The (11-20) surface of ScYRb₂S₄ [No. 164] (film 3.9 angstroms in thickness) was studied in HSE, where its calculated smallest direct gap equals 3.873 eV.

Experiment gives undoped TiSrO3 (Pm-3m) a band gap of 3.2 eV (bulk). Within M08-SO, an Ir atom occupying a Sr lattice site in cubic TiSrO₃ (substituted fraction x = 1/8) (remark: doubtful: the cell's symmetry or starting geometry may have kept it from a lower structure) is found to have a calculated widest gap near the Fermi level of 5.494 eV, a calculated gap between filled and empty levels of 5.494 eV, a net spin moment of the cell of 3 μB and a largest spin moment on one atom of 2.600 μB.

AgRb₅As₂ [No. 166] was studied in HSE, where its calculated band gap equals 1.02 eV.

Within MACE-MPA-0 (machine-learned potential), Pd8Au3 [C2/m] is found to have a bulk modulus of 145 GPa.

RhCs₄O₄ [No. 12] was studied in r2SCAN+D3(BJ)-ATM, where its volume equals 24.1 Å³ per atom.

Within r²SCAN, a Pb atom occupying a Co lattice site in Co₃Si [No. 194] (substituted fraction x = 1/18) is found to have a density of states within about 0.4 eV of the Fermi level of 1.076 states/eV per atom.

Within r²SCAN, a neutral Pd-on-Bi antisite defect (11-fold site) in Bi₂Pd₅ [No. 2] (supercell of 28 atoms, under bismuth-rich conditions) is found to have a formation energy of 1.36 eV.

Within GGA-PBEsol, the (010) surface of In₃Ir [No. 62] (film 4.2 angstroms in thickness) is found to have a density of states within about 0.2 eV of the Fermi level of 0.761 states/eV per atom.

InAu₄Sb₃ [No. 8] was studied in GGA-PBEsol (remark: doubtful: the cell and its end members may not have kept one structure), where its energy of mixing from AuSb and AuIn in the P21/m structure equals 7.284 meV/atom.

A Bi atom occupying a Si lattice site in beta-cristobalite SiO₂ [No. 122] (25% Bi doping) was studied in r²SCAN, where its net spin moment of the cell equals 1 μB and its largest spin moment on one atom equals 0.306 μB.

Within r2SCAN+D3(BJ), a Zn atom occupying an Al lattice site in K₂H₂AlOF₅ [No. 63] (substituted fraction x = 1/4) (remark: doubtful: it relaxed to a cell whose proportions differ from the given one's by over 8%) is found to have a net spin moment of the cell of 1 μB and a largest spin moment on one atom of 0.270 μB.

A neutral missing Te atom (next to 2 Hg and 2 Zn) in ZnHgSeTe [No. 6] (24-atom supercell) was studied in TPSSh, where its calculated widest gap near the Fermi level equals 0.910 eV and its calculated gap between filled and empty levels equals 0.910 eV.